DFT results

* w-AlN, nitrogen-site vacancy, net spin 0 μB at charge -1 and 1 μB at charge -2: DD-r²SCAN (remark: the spin is unsure; a lower electronic state was found; such values missed their lab check) lattice relaxation energy in charge state -1, starting from the relaxed structure of charge state -2 1.08 eV, S (q = -1, from the q = -2 geometry) 25, effective phonon energy at charge -1, -1/-2 configuration coordinate 39 meV, lattice relaxation energy in charge state -2, starting from the relaxed structure of charge state -1 1.07 eV, S (q = -2, from the q = -1 geometry) 25, effective phonon energy at charge -2, -1/-2 configuration coordinate 37 meV
* alpha-Al2O3, aluminum-site iron, net spin 5 μB at charge 0 and 4 μB at charge -1: DD-r²SCAN (remark: such values missed their lab check) lattice relaxation energy in charge state 0, starting from the relaxed structure of charge state -1 1.21 eV, S (q = 0, from the q = -1 geometry) 14, effective phonon energy at charge 0, 0/-1 configuration coordinate 76 meV, lattice relaxation energy in charge state -1, starting from the relaxed structure of charge state 0 1.21 eV, S (q = -1, from the q = 0 geometry) 15, effective phonon energy at charge -1, 0/-1 configuration coordinate 74 meV